First-principles data

[PBEsol ΔSCF on r2SCAN geometries] monoclinic HfO2 (#14), C_O–Li_i, charge +1, on the O site with 4 Hf at 2.14 to 2.25 Å, atom: Hf with 6 O at 2.05 to 2.28 Å, 1 C at 2.13 Å and 1 Li at 2.81 Å, 2.1 Å from the defect (remark: such values missed their lab check, which had only other elements; the frozen core may make Hf's shifts 10 to 20% too large): ΔEB(Hf 4f) relative to the perfect crystal = -0.54 eV
[PBEsol ΔSCF on r2SCAN geometries] amorphous HfO2 sandwiched between TiN(001) electrodes, Hf atom (bonded to 6 O at 2.01 to 2.78 Å, 1 F at 2.14 Å and 1 N at 2.73 Å; bonded to the added F; 2.8 Å into the amorphous HfO2 from the electrode's outer plane) at F on O's site (2.0 Å into the amorphous HfO2 from the electrode's outer plane) in a stack (remark: atoms' shifts narrowly missed their lab check; one small model of the interface; the stack has a lower, rebuilt form; a final state screened by an electron from the metal, up to 1 eV under the poorly screened one; the frozen core made Hf's shifts 21% too large in test molecules): Hf 4f core-level shift (CLS) referenced to the same atom in the defect-free cell = 0.27 eV, initial-state contribution to the Hf 4f core-level shift relative to the same atom without the defect = 0.42 eV, final-state term of ΔEB(Hf 4f) relative to the same atom in the defect-free model = -0.15 eV
[PBEsol ΔSCF on HSE06 geometries] a-HfO2/a-InGaZn4O7 stack, Hf atom (bonded to 7 O at 1.96 to 2.43 Å; 1.9 Å from the defect's centre; 4.8 Å into the amorphous HfO2 from the interface) at an O vacancy (charge +2; 3.7 Å into the amorphous HfO2 from the interface) in a stack (remark: atoms' shifts narrowly missed their lab check; one small model of the interface; includes a wider rearrangement of the stack; atoms move off their sites; the defect has rebonded away from its first site; the frozen core made Hf's shifts 21% too large in test molecules): Hf 4f core-electron binding energy shift (ΔCEBE), zeroed at the interior average of the amorphous HfO2 film without the defect = 0.50 eV, initial-state component of the Hf 4f binding-energy shift, referenced to the average peak position inside the pristine a-HfO2 = 0.54 eV, Hf 4f binding energy shift arising from final-state effects, relative to the average line inside the amorphous HfO2 in the absence of the defect = -0.04 eV
[PBEsol ΔSCF on r2SCAN geometries] zircon-type HfSiO4, F_O–V_Si, charge -3, atom: Hf with 7 O at 1.97 to 2.41 Å and 1 F at 2.21 Å, 2.2 Å from the defect (remark: such values missed their lab check, which had only other elements; the frozen core may make Hf's shifts 10 to 20% too large): ΔEB(Hf 4f) relative to the perfect crystal = -1.16 eV
[r2SCAN ΔSCF on HSE06 geometries] Si(001)/nitrided SiO2/HfO2 stack, Hf atom (bonded to 7 O at 2.04 to 2.37 Å; 5.3 Å into the amorphous HfO2 from the SiO2/HfO2 interface nearest the channel's lower face) in a stack (remark: atoms' shifts narrowly missed their lab check; one small model of the interface; a final state kept from drawing electrons into an empty level; the frozen core made Hf's shifts 21% too large in test molecules): Hf 4f BE shift (reference: mean peak position inside the amorphous HfO2 film) = 0.28 eV
[HSE06 ΔSCF on r2SCAN geometries] α-Al2O3 (R-3c), F on O's site next to Hf on Al's site, charge -2, atom: Hf with 5 O at 2.08 to 2.46 Å, 1 F at 2.18 Å and 1 Al at 2.60 Å, part of the defect (remark: such values missed their lab check, which had only other elements; the frozen core may make Hf's shifts 10 to 20% too large): Hf 4f XPS chemical shift vs. Hf on the Al site (q = +1) = -4.24 eV
[HSE06 ΔSCF] (100)-oriented orthorhombic Hf0.5Zr0.5O2 on amorphous SiO2, Hf atom (bonded to 6 O at 1.98 to 2.41 Å and 2 F at 2.09 to 2.35 Å; bonded to the added F; 1.4 Å into the orthorhombic Hf0.5Zr0.5O2 from the interface) at an O vacancy with added 2 F (charge +2; 0.3 Å into the orthorhombic Hf0.5Zr0.5O2 from the interface) in a stack (remark: atoms' shifts narrowly missed their lab check; one small model of the interface; the alloy is an ordered stand-in; the defect has rebonded away from its first site; the frozen core made Hf's shifts 21% too large in test molecules): Hf 4f core-level binding energy shift, referenced to the mean line inside orthorhombic Hf0.5Zr0.5O2 without the defect = 1.41 eV
[PBEsol ΔSCF on HSE06 geometries] a-HfO2/a-Al2O3 stack, Hf atom (bonded to 6 O at 1.99 to 2.23 Å; 4.7 Å from the defect's centre; 1.6 Å into the amorphous HfO2 from the interface) at an O vacancy with added H (charge +3; 1.2 Å into the amorphous HfO2 from the interface) in a stack (remark: atoms' shifts narrowly missed their lab check; one small model of the interface; includes a wider rearrangement of the stack; atoms move off their sites; the passivant doesn't stay bonded at the defect; the frozen core made Hf's shifts 21% too large in test molecules): Hf 4f core-level shift (CLS) referenced to the same atom in the defect-free cell = 0.17 eV, initial-state contribution to the Hf 4f core-level shift relative to the same atom without the defect = 0.16 eV, final-state term of ΔEB(Hf 4f) relative to the same atom in the defect-free model = 0.01 eV
[r2SCAN ΔSCF on HSE06+D3(BJ) geometries] a-HfO2 on monolayer WS2, Hf atom (bonded to 6 O at 1.93 to 2.41 Å; 2.5 Å from the defect's centre; 6.1 Å into the amorphous HfO2 from the interface) at an O vacancy (charge +2; 4.2 Å into the amorphous HfO2 from the interface) in a stack (remark: atoms' shifts narrowly missed their lab check; one small model of the interface; the frozen core made Hf's shifts 21% too large in test molecules): Hf 4f core-electron binding energy shift (ΔCEBE), zeroed at the interior average of the amorphous HfO2 film without the defect = 0.45 eV
[r2SCAN ΔSCF on HSE06 geometries] amorphous HfO2 on amorphous In3GaZn2O8, Hf atom (bonded to 6 O at 1.98 to 2.30 Å; 3.4 Å from the defect's centre; at the interface) at an O vacancy with added 2 H (charge +4; 0.7 Å into the amorphous HfO2 from the interface) in a stack (remark: atoms' shifts narrowly missed their lab check; one small model of the interface; includes a wider rearrangement of the stack; the passivant doesn't stay bonded at the defect; the frozen core made Hf's shifts 21% too large in test molecules): Hf 4f core-electron binding energy shift (ΔCEBE), zeroed at the interior average of the amorphous HfO2 film without the defect = 0.50 eV
[HSE06 ΔSCF] a-HfO2/a-InGa3Zn2O8 stack, Hf atom (bonded to 5 O at 2.04 to 2.40 Å and 1 N at 2.04 Å; bonded to the added N; 2.4 Å into the amorphous HfO2 from the interface) at an O vacancy with added N (charge -1; 1.0 Å into the amorphous HfO2 from the interface) in a stack (remark: atoms' shifts narrowly missed their lab check; one small model of the interface; the frozen core made Hf's shifts 21% too large in test molecules): Hf 4f core-level shift (CLS) referenced to the same atom in the defect-free cell = -0.80 eV
[PBEsol ΔSCF on r2SCAN geometries] HfZrO4 (#7), W_Hf–V_O, polar orthorhombic phase, Hf and Zr in alternate (001) planes, charge +2, on the O site with 2 Hf at 2.13 to 2.25 Å and 2 Zr at 2.13 to 2.26 Å, atom: Hf with 6 O at 2.01 to 2.22 Å, 2.4 Å from the defect (remark: such values missed their lab check, which had only other elements; the ground state's spin is unsure; the frozen core may make Hf's shifts 10 to 20% too large): ΔEB(Hf 4f) relative to the perfect crystal = -0.07 eV